An In atom (with a share of the trapped electrons; neighbours O at 2.07, 2.15, 2.31 and 2.58 Å; nearest metal In at 2.67 Å; 2.65 Å from the defect) at interstitial H (charge -1; as a hydroxyl; nearest metals In at 2.6 Å, Zn at 2.6 Å, In at 2.6 Å, In at 2.9 Å and Zn at 2.9 Å) in amorphous In-Zn oxide (In:Zn = 1:1) was studied in LAK on r2SCAN geometries (remark: such values missed their lab check, which had only other elements; a learned potential made the glass; metals trap two of the electrons, and in HSE06 such forms are almost never as stable as charge +1; includes a lasting rearrangement of the glass), where its quadrupole coupling C_Q of ¹¹⁵In equals -380 MHz and its field-gradient asymmetry η equals 0.79.

Within LAK on r2SCAN geometries, an In atom (bonded to 6 O; to 5 O without the defect; 3.18 Å from the defect) at interstitial H (charge -1; as H on metal; nearest metals In at 1.9 Å, In at 1.9 Å, In at 2.4 Å, In at 3.1 Å and In at 3.2 Å) in a-In-Ga-O (cation ratio In:Ga = 3:1) (remark: such values missed their lab check, which had only other elements; a learned potential made the glass; usually not the lowest form at this charge) is found to have a quadrupole coupling C_Q of ¹¹⁵In of -263 MHz.

Within r2SCAN, an In atom (bonded to 6 O; to 5 O without the defect; 2.71 Å from the defect) at interstitial H (charge -1; as a hydroxyl; nearest metals In at 2.5 Å, In at 2.7 Å, In at 2.7 Å, In at 2.7 Å and In at 2.8 Å) in a-In-Ga-O (cation ratio In:Ga = 2:1) (remark: such values missed their lab check, which had only other elements; a learned potential made the glass; metals trap two of the electrons, and in HSE06 such forms are almost never as stable as charge +1; includes a lasting rearrangement of the glass) is found to have a quadrupole coupling C_Q of ¹¹⁵In of 157 MHz and a field-gradient asymmetry η of 0.71.

An In atom (bonded to 5 O at 2.06 to 2.40 Å) in a-InGaZnO (In:Ga:Zn = 3:2:1) (quenched, defect-free, sample ID 6) was studied in HSE06 on r2SCAN geometries (remark: such values missed their lab check, which had only other elements; a learned potential made the glass), where its quadrupole coupling C_Q of ¹¹⁵In equals 145 MHz.

Within r2SCAN, an In atom (bonded to 6 O; 2.48 Å from the defect) at interstitial H (charge +1; as a hydroxyl; nearest metals Zn at 2.4 Å, In at 2.5 Å, Zn at 2.5 Å, In at 2.9 Å and Zn at 3.1 Å) in amorphous In-Zn oxide (In:Zn = 2:1) (remark: such values missed their lab check, which had only other elements; a learned potential made the glass) is found to have a quadrupole coupling C_Q of ¹¹⁵In of -115 MHz and a field-gradient asymmetry η of 0.46.

Within LAK on r2SCAN geometries, an In atom (bonded to 6 O; 3.99 Å from the defect) at interstitial H (charge -1; as H on metal; nearest metals In at 1.8 Å, In at 1.9 Å, In at 3.0 Å, In at 3.5 Å and Zn at 3.6 Å) in a-In-Zn-O (cation ratio In:Zn = 5:1) (remark: such values missed their lab check, which had only other elements; a learned potential made the glass; usually not the lowest form at this charge) is found to have a quadrupole coupling C_Q of ¹¹⁵In of 173 MHz.

An In atom (bonded to 6 O; 3.94 Å from the defect) at an O vacancy holding one H (charge -1; as H on metal; the missing O was bonded to 1 Ga and 3 Zn; nearest metals Ga at 1.8 Å, Zn at 1.9 Å, Zn at 2.5 Å, Zn at 2.9 Å and Zn at 3.3 Å) in a-InGaZnO (In:Ga:Zn = 2:1:3) was studied in HSE06 on r2SCAN geometries (remark: such values missed their lab check, which had only other elements; a learned potential made the glass; it may ionize in a larger cell; metals trap two of the electrons, and in HSE06 such forms are almost never as stable as charge +1), where its quadrupole coupling C_Q of ¹¹⁵In equals -368 MHz.

An In atom (bonded to 5 O; 3.61 Å from the defect) at an O vacancy holding one H (charge -1; as H on metal; the missing O was bonded to 1 In, 1 Ga and 1 Zn; nearest metals Ga at 1.5 Å, In at 1.8 Å, Zn at 2.1 Å, In at 3.6 Å and In at 3.6 Å) in a-InGaZnO (In:Ga:Zn = 2:1:1) was studied in r2SCAN (remark: such values missed their lab check, which had only other elements; a learned potential made the glass; it may ionize in a larger cell; metals trap two of the electrons, and in HSE06 such forms are almost never as stable as charge +1), where its quadrupole coupling C_Q of ¹¹⁵In equals 308 MHz and its field-gradient asymmetry η equals 0.62.

Within r2SCAN, an In atom (bonded to 6 O at 2.11 to 2.55 Å) in amorphous In-Zn oxide (In:Zn = 1:3) (defect-free, quenched sample 7) (remark: such values missed their lab check, which had only other elements; a learned potential made the glass) is found to have a quadrupole coupling C_Q of ¹¹⁵In of 307 MHz and a field-gradient asymmetry η of 0.65.

An In atom (bonded to 6 O; to 5 O without the defect; 3.38 Å from the defect) at an O vacancy with one H 3.6 Å away (charge -1; as H on metal; the missing O was bonded to 1 In and 2 Ga; the metals nearest to the vacant site are In at 1.5 Å, Ga at 1.7 Å, In at 2.5 Å, Ga at 3.0 Å and Ga at 3.3 Å) in amorphous In-Ga oxide (In:Ga = 1:2) was studied in LAK on r2SCAN geometries (remark: such values missed their lab check, which had only other elements; a learned potential made the glass; metals trap two of the electrons, and in HSE06 such forms are almost never as stable as charge +1), where its quadrupole coupling C_Q of ¹¹⁵In equals 151 MHz.

Within r2SCAN, an In atom (bonded to 6 O; to 5 O without the defect; 2.63 Å from the defect) at interstitial H (charge -1; as a hydroxyl; nearest metals In at 2.6 Å, Zn at 2.8 Å, In at 2.8 Å, In at 2.9 Å and In at 3.0 Å) in a-InGaZnO (In:Ga:Zn = 3:1:1) (remark: such values missed their lab check, which had only other elements; a learned potential made the glass; it may ionize in a larger cell; metals trap two of the electrons, and in HSE06 such forms are almost never as stable as charge +1; includes a lasting rearrangement of the glass) is found to have a quadrupole coupling C_Q of ¹¹⁵In of -247 MHz and a field-gradient asymmetry η of 0.65.

An In atom (bonded to 5 O; 3.57 Å from the defect) at an O vacancy (charge +2; the missing O was bonded to 2 In and 1 Zn; nearest metals In at 2.4 Å, Zn at 2.5 Å, In at 2.6 Å, In at 3.3 Å and In at 3.6 Å) in a-InGaZnO (In:Ga:Zn = 10:1:1) was studied in LAK on r2SCAN geometries (remark: such values missed their lab check, which had only other elements; a learned potential made the glass; the structure isn't a minimum in HSE06; includes a lasting rearrangement of the glass), where its quadrupole coupling C_Q of ¹¹⁵In equals -242 MHz.

An In atom (bonded to 6 O; 3.15 Å from the defect) at interstitial H (charge +1; as a hydroxyl; nearest metals Zn at 2.2 Å, Zn at 2.5 Å, In at 2.6 Å, In at 2.6 Å and In at 2.8 Å) in a-In-Zn-O (cation ratio In:Zn = 1:2) was studied in r2SCAN (remark: such values missed their lab check, which had only other elements; a learned potential made the glass), where its quadrupole coupling C_Q of ¹¹⁵In equals 128 MHz and its field-gradient asymmetry η equals 0.45.

Within LAK on r2SCAN geometries, an In atom (bonded to 6 O and 1 H; to 6 O without the defect; 1.97 Å from the defect) at interstitial H (charge -1; as H on metal; nearest metals In at 1.9 Å, In at 2.0 Å, Ga at 3.0 Å, Ga at 3.2 Å and In at 3.4 Å) in a-InGaZnO (In:Ga:Zn = 2:3:1) (remark: such values missed their lab check, which had only other elements; a learned potential made the glass; the structure isn't a minimum in HSE06; usually not the lowest form at this charge) is found to have a quadrupole coupling C_Q of ¹¹⁵In of -287 MHz.

Within LAK on r2SCAN geometries, an In atom (bonded to 5 O; 3.58 Å from the defect) at interstitial H (charge -1; as a hydroxyl; nearest metals Zn at 2.5 Å, Zn at 2.6 Å, Ga at 2.6 Å, Zn at 2.7 Å and Zn at 3.0 Å) in a-InGaZnO (In:Ga:Zn = 5:1:6) (remark: such values missed their lab check, which had only other elements; a learned potential made the glass; it may ionize in a larger cell; metals trap two of the electrons, and in HSE06 such forms are almost never as stable as charge +1; includes a lasting rearrangement of the glass) is found to have a quadrupole coupling C_Q of ¹¹⁵In of 171 MHz.

Within r2SCAN, an In atom (bonded to 6 O; 3.89 Å from the defect) at an O vacancy with one H 2.7 Å away (charge -1; as H on metal; the missing O was bonded to 2 In and 1 Zn; the metals nearest to the vacant site are Zn at 1.7 Å, In at 1.7 Å, In at 2.3 Å, Zn at 3.2 Å and In at 3.3 Å) in amorphous InGaZnO4 of low density (5.53 g/cm³) (remark: such values missed their lab check, which had only other elements; a learned potential made the glass; metals trap two of the electrons, and in HSE06 such forms are almost never as stable as charge +1; the sign means little, as η is near 1) is found to have a quadrupole coupling C_Q of ¹¹⁵In of 322 MHz and a field-gradient asymmetry η of 0.97.

An In atom (bonded to 5 O and 1 H; to 5 O without the defect; 2.34 Å from the defect) at interstitial H (charge -1; as H on metal; nearest metals Ga at 1.6 Å, In at 2.3 Å, Ga at 3.0 Å, In at 3.1 Å and Ga at 3.2 Å) in a-In-Ga-O (cation ratio In:Ga = 1:5) was studied in HSE06 on r2SCAN geometries (remark: such values missed their lab check, which had only other elements; a learned potential made the glass; usually not the lowest form at this charge), where its quadrupole coupling C_Q of ¹¹⁵In equals 137 MHz.

An In atom (bonded to 6 O; 3.24 Å from the defect) at interstitial H (charge -1; as H on metal; nearest metals Zn at 1.7 Å, Zn at 1.8 Å, In at 3.0 Å, Ga at 3.0 Å and In at 3.2 Å) in amorphous In-Ga-Zn oxide (In:Ga:Zn = 2:1:2) was studied in HSE06 on r2SCAN geometries (remark: such values missed their lab check, which had only other elements; a learned potential made the glass; usually not the lowest form at this charge), where its quadrupole coupling C_Q of ¹¹⁵In equals -204 MHz.

An In atom (bonded to 6 O; 2.06 Å from the defect) at an O vacancy (charge +2; the missing O was bonded to 2 In and 2 Zn; nearest metals In at 2.1 Å, Zn at 2.2 Å, In at 2.6 Å, Zn at 2.8 Å and In at 3.4 Å) in a-InGaZnO (In:Ga:Zn = 5:1:3) was studied in LAK on r2SCAN geometries (remark: such values missed their lab check, which had only other elements; a learned potential made the glass), where its quadrupole coupling C_Q of ¹¹⁵In equals -79 MHz.

Within LAK on r2SCAN geometries, an In atom (bonded to 6 O; 3.72 Å from the defect) at interstitial H (charge -1; as a hydroxyl; nearest metals Zn at 2.6 Å, In at 2.8 Å, Ga at 2.8 Å, In at 2.8 Å and Zn at 2.9 Å) in a-InGaZnO (In:Ga:Zn = 3:1:2) (remark: such values missed their lab check, which had only other elements; a learned potential made the glass; it may ionize in a larger cell; metals trap two of the electrons, and in HSE06 such forms are almost never as stable as charge +1) is found to have a quadrupole coupling C_Q of ¹¹⁵In of 188 MHz.

An In atom (with a share of the trapped electrons; neighbours O at 2.17, 2.24, 2.31, 2.40 and 2.61 Å; nearest metal Zn at 2.62 Å; 2.95 Å from the defect) at interstitial H (charge -1; as a hydroxyl; nearest metals Zn at 2.4 Å, Ga at 2.4 Å, In at 2.7 Å, Zn at 2.8 Å and Zn at 2.8 Å) in amorphous In-Ga-Zn oxide (In:Ga:Zn = 1:3:2) was studied in r2SCAN (remark: such values missed their lab check, which had only other elements; a learned potential made the glass; metals trap two of the electrons, and in HSE06 such forms are almost never as stable as charge +1), where its quadrupole coupling C_Q of ¹¹⁵In equals -333 MHz and its field-gradient asymmetry η equals 0.71.

An In atom (bonded to 5 O; to 6 O without the defect; 2.31 Å from the defect) at an O vacancy (charge +2; the missing O was bonded to 3 In; nearest metals In at 2.3 Å, In at 2.4 Å, In at 3.3 Å, In at 3.4 Å and In at 4.0 Å) in amorphous In2O3 was studied in LAK on r2SCAN geometries (remark: such values missed their lab check, which had only other elements; a learned potential made the glass; includes a lasting rearrangement of the glass; the sign means little, as η is near 1), where its quadrupole coupling C_Q of ¹¹⁵In equals 212 MHz.